Simulation summary

| Compound | Symmetry | Method | Density of states within about 0.2 eV of the Fermi energy [states/eV per atom] |
|---|---|---|---|
| Mg₆Al₂N | No. 225 | WC | 0.445 |